Computed values

At the r²SCAN level, Fe₇Nb₂ (space group Fmmm) shows a DOS near EF (about ±0.2 eV) of 0.622 states/eV per atom, a spin polarization ratio near the Fermi energy of -17.95 % and a max. atomic spin moment ms of 2.384 μB.
According to SG4, Zr5Si4 (space group R-3m) (+1.5% biaxial strain in the (0001) plane) has a DOS near EF (about ±0.2 eV) of 0.379 states/eV per atom and an average in-plane stress (tensile positive) of 0.968 GPa.